Computed values

| compound | system | method | remark | closest O-Ir approach [angstrom] | average net Bader charge per O solute atom [e] | mean Voronoi cell volume of solute O [Å3] |
|---|---|---|---|---|---|---|
| O segregants at the asymmetric 52.2° Σ75 (3 -4 0)/(2 -11 10) grain boundary in fcc Ir | putative ground state, 3.61 solutes/nm² | r2SCAN meta-GGA | the solute changed the boundary's structure | 1.95 | -0.89 | 13.6 |